| Formula | System | Functional | Remark | Electromechanical coupling kt² [%] |
|---|---|---|---|---|
| Sc-doped wurtzite GaN with Sc on 41.7% of cation sites | (0001) film, in-plane biaxial strain +3%, a single quasi-random Ga28Sc20N48 configuration | r²SCAN | not checked against measurements | 32.1 |